{"compound": "amorphous oxide with a metal composition of In:Ga:Zn = 3:1:1", "system": "O atom (bonded to 3 In; 3.20 Å from the defect) at interstitial H (charge -1; as a hydroxyl; nearest metals Ga at 2.3 Å, In at 2.5 Å, In at 2.5 Å, In at 2.8 Å and Ga at 2.9 Å)", "method": "DFT-r2SCAN", "remark": "such values missed their lab check; a learned potential made the glass; it may ionize in a larger cell; metals trap two of the electrons, and in HSE06 such forms are almost never as stable as charge +1; includes a lasting rearrangement of the glass", "NQCC C_Q for ¹⁷O [MHz]": 5.38, "EFG tensor asymmetry": 0.20}
{"compound": "amorphous In-Ga-Zn oxide (In:Ga:Zn = 1:2:1)", "system": "O atom (bonded to 2 In, 1 Ga and 1 Zn at 1.99 to 2.22 Å), defect-free, quenched sample 4", "method": "LAK on r2SCAN geometries", "remark": "such values missed their lab check; a learned potential made the glass", "NQCC C_Q for ¹⁷O [MHz]": -1.79}
{"compound": "a Si dangling bond (backed by two Si and one O) near the interface of SiO2 on Si0.75Ge0.25(001) strained to Si", "system": "0.7 Å into the Si0.75Ge0.25 from interface 2, total charge +1, reaction: Si-H + H in a bond of the channel → bare Si + H2", "method": "HSE06 + transition-state theory with a kT/h prefactor", "remark": "one path at one site in one model; the H2 is bound to the site; this method missed its lab check", "log10 kf (kf in s⁻¹, ZPE-corrected) at 125 °C": 0.8, "log10 kf (kf in s⁻¹, ZPE-corrected) at 400 °C": 6.0, "log10 of the ZPE-corrected reverse rate constant in s⁻¹ at 125 °C": 5.3, "log10 of the ZPE-corrected reverse rate constant in s⁻¹ at 400 °C": 8.7}
{"compound": "a-In2O3", "system": "O atom (neighbours In at 2.06 Å (which has 5 O), In at 2.17 Å (5 O), In at 2.23 Å (5 O), In at 2.45 Å (6 O)), pristine structure from quench run 2, 1 eV line broadening, absolute energy scale set by the measured peak of ZnO", "method": "r2SCAN with a full core hole", "remark": "such values missed their lab check; a learned potential made the glass", "X-ray absorption onset E_onset at the O K edge (0.25 Mb criterion) [eV]": 531.39, "intensity-weighted mean energy of the O K-edge absorption (528–548 eV) [eV]": 538.09, "O K-edge XAS peak position (1st of 2 peaks) [eV]": 533.3, "E_peak (O K-edge XAS, 2nd of 2 peaks) [eV]": 537.1}